Computed values

methylated amorphous SiO2 with 2.8 × 10¹⁴ Si-CH3/cm² and 1.4 × 10¹⁴ OH/cm² (SiOCH model), H2 adsorbed on a full inhibitor layer of HCOOH (bound by HCOOH + OH* → CHO2* + H2O; 1.4 per nm²), supercell area of 1.45 nm² by transition-state theory on HSE06-D3(BJ)//r2SCAN+rVV10 (remark: r2SCAN+rVV10 missed its lab check on layers' densities and losses; one patch of a glass that a learned potential made; the slab may have a lower form) -> Arrhenius activation energy Ea,des for desorption of the intact molecule, T = 250 °C 0.02 eV, log10[k_des,mol (s⁻¹)] at 150 °C 11.9, log10[k_des,mol (s⁻¹)] at 250 °C 12.0, log10[k_des,mol (s⁻¹)] at 350 °C 12.0, log10[k_des,mol (s⁻¹)] at 450 °C 12.0